* amorphous In-Ga-Zn oxide (In:Ga:Zn = 3:1:2), Zn atom (bonded to 4 O; 3.45 Å from the defect) at an O vacancy (charge 0; the missing O was bonded to 2 In and 1 Ga; nearest metals In at 1.5 Å, In at 1.6 Å, Ga at 2.9 Å, Ga at 3.1 Å and In at 3.4 Å): r2SCAN meta-GGA (remark: not checked against measurements; a learned potential made the glass; it may ionize in a larger cell; includes a lasting rearrangement of the glass; with the core hole its sign may differ) ΔEB(Zn 1s, initial state) with respect to the pristine-film Zn average -0.16 eV, initial-state Zn 1s core-level binding energy shift relative to the same atom in the defect-free structure 0.00 eV
* Pt(111) with a terrace O coverage of 0.9 nm⁻², etch step *PtO + *O → PtO2(g) (the Pt is an adatom, and takes O from the terrace), 1.07 nm² cell: RPBE//r2SCAN+rVV10 (remark: not checked against measurements; its electronic state is in doubt) overall reaction energy to the desorbed products 1.27 eV, ΔE_rxn (to adsorbed products) 0.30 eV, desorption energy of the gaseous reaction product 0.97 eV
* non-crystalline HfO2 layer over a non-crystalline InGaZnO4 underlayer, model's only O atom bonded to four Zn in the amorphous InGaZnO4 in a stack: PBEsol on HSE06 geometries (remark: atoms' shifts narrowly missed their lab check; one small model of the interface) O 1s ΔBE (initial state) vs. the a-InGaZnO4 interior average -0.53 eV
* isolated system of one neutral niobium atom and one neutral gold atom, lowest electronic state found, classical scattering by the repulsive part of the potential, by centre-of-mass energy: scalar-relativistic PBE0 (remark: not checked against measurements) elastic momentum-transfer cross section Qm at 100 eV 5.15 Å², elastic momentum-transfer cross section Qm at 300 eV 3.40 Å², elastic momentum-transfer cross section Qm at 1000 eV 2.01 Å², elastic momentum-transfer cross section Qm at 3000 eV 1.12 Å²
* Ruddlesden-Popper Sr3Ti2O7 with 2 K for Sr and 2 Ta for Ti in 2 formula units, lowest arrangement found, stress-free, space group C2, the ideal Ruddlesden-Popper cell's axes a ≤ b, single domain at 0 K and fixed strain: DFT-LDA (remark: the same calculation in r2SCAN+rVV10 missed its lab check) dielectric constant along a between fields of ±1 MV/cm 81.4, P_ind along a at 1 MV/cm 7.12 μC/cm², dielectric energy density under a field of 1 MV/cm applied along a 3.32 J/cm³
* dissociative attachment of a free electron to ZnH(SiH3) (gas phase, products Zn(SiH3)⁻ and H): CCSD(T)//ωB97X-D3(BJ) (remark: not checked against measurements) thermodynamic threshold energy at 0 K 1.94 eV
* monoclinic gallium oxide, lithium-on-gallium substitution (LiGa), tetrahedral Ga site, charge -2, no free-carrier scattering, averaged over directions: PBEsol (partly with r2SCAN force constants) + T-matrix and Boltzmann transport (remark: the same calculation in r2SCAN missed its lab check on dopants that give free carriers; the defect's scattering is probably a little low; the change in the bonds probably reaches beyond the atoms calculated) lattice thermal conductivity at room temperature for a defect concentration of 1 × 10¹⁷ cm⁻³ 17.0 W/(m K), phonon thermal conductivity at room temperature and a defect density of 1 × 10¹⁸ cm⁻³ 16.9 W/(m K), phonon thermal conductivity at room temperature and a defect density of 1 × 10¹⁹ cm⁻³ 16.7 W/(m K), κph (T = 300 K, N_def = 1 × 10²⁰ cm⁻³) 15.0 W/(m K), kL (300 K, defect conc. 1e21 cm⁻³) 9.19 W/(m K)
* second transition state in the aqueous cleavage of the Zn-O bond of Zn(OH)(H2O)2-OZn(OH)(H2O)2 (a cluster model of an oxide of In, Ga, Zn or Sn, such as IGZO or ITO) by HF2⁻, 3 further explicit waters, etchant at 1 mol/L, a path on which the metal first binds the new group; at this point: Zn-O forms and Zn-O breaks: ωB97M-V/SMD//B3LYP-D4 Zn-O Wiberg bond order (bond to the leaving group) 0.06, charge of the central Zn in Knizia's intrinsic atomic orbital scheme 1.56 e, net atomic charge of the leaving O from IAO population analysis -1.13 e, WBI of the forming Zn–O bond 0.12
* gas-phase dissociation Al(C5Me5)Me2 → AlMe2 + C5Me5: PBE0-D3(BJ)//ωB97X-D3(BJ) (remark: not checked against measurements) bond cleavage energy at 0 K 3.14 eV
* amorphous InGaZnO4 of low density (4.75 g/cm³), 12 O atoms (those within 4 Å of the defect) at an O vacancy (charge +2; the missing O was bonded to 3 In and 1 Ga; nearest metals In at 2.4 Å, In at 2.6 Å, Ga at 2.7 Å, In at 3.0 Å and Zn at 3.6 Å): r2SCAN meta-GGA (remark: not checked against measurements; a learned potential made the glass; the structure isn't a minimum in HSE06; includes a lasting rearrangement of the glass; without the cell's charged background, about 0.2 eV higher per unit of positive charge) average initial-state O 1s core-level binding energy shift relative to the same atoms in the defect-free structure 0.23 eV
* 3C-silicon carbide (F-43m, no. 216), boron at an interstitial site (B_i), charge +1, no free-carrier scattering, 1e20 defects/cm³: r2SCAN + T-matrix and Boltzmann transport (remark: this method missed its lab check on dopants that give free carriers; the defect's scattering is probably a little low; may not be converged in the phonon mesh) LTC at room temperature with the defect modelled as massless and altering only the interatomic force constants 313 W/(m K)
* CH2NH2(ads) → CH2NH(ads) + H(ads) on Al-terminated RuAl(100): r2SCAN+rVV10//rev-vdW-DF2 (remark: not checked against measurements) ΔrE for separately adsorbed species 0.58 eV